According to r2SCAN+rVV10//rev-vdW-DF2, the decomposition of surface-bound HCHO to surface-bound HCO and H on Rh(111) with 11.9 coadsorbed F atoms per nm² (1.01 nm² cell) (remark: the same calculation in rev-vdW-DF2 missed its lab check on clean surfaces' barriers; the barrier may be too high, as the path starts above the reactants' lowest state; only an estimate, as no saddle converged; the slab's lower magnetic state isn't used) has a forward barrier Ea,fwd, referenced to the adsorbed reactant of 1.29 eV and a difference in gas-referenced transition-state energy between the covered and clean surfaces (covered − clean) of 1.15 eV. According to r2SCAN+rVV10//rev-vdW-DF2, the loss of one H atom from adsorbed CH3CH(CH3)OH to the Mo(110) surface, leaving CH3CH(CH3)O* and H*, at a CO precoverage of 10.7 per nm² (1.12 nm² cell) (remark: the same calculation in rev-vdW-DF2 missed its lab check on clean surfaces' barriers) has a forward barrier Ea,fwd, referenced to the adsorbed reactant of 0.65 eV and an Ea,app (from the gas-phase reactant) of 0.39 eV. According to RPBE//rev-vdW-DF2, the reaction Ru(Me-amd)2(CO)2* → Ru(Me-amd)(CO)2* + Me-amd* on Ru(10-15) precovered with 10.6 B per nm² (1.69 nm² cell, Me-amd: N,N'-dimethylacetamidinate) (remark: the surface itself rearranges; a bond is so stretched that an adsorbate may be little more than its pieces; the search may have missed a lower arrangement of the layer; only an estimate, as no saddle converged) has a forward barrier Ea,fwd, referenced to the adsorbed reactant of 0.06 eV.